{"formula": "GeSeS3", "sg": "Pbcm, #57", "xc": "r2SCAN+rVV10", "energy of formation [eV per atom]": -0.2}
{"formula": "MnTa19Nb4S16", "sg": "Pm, #6", "case": "double counting: fixed, bands: pbesol, kelvin: 600", "xc": "PBEsol+DMFT at 600 K with a fixed double counting", "magnetic ions' share of the states at the poorer edge of the gap by DMFT, taken as 0 if there is no gap or a wide band sets it [%]": 0.00}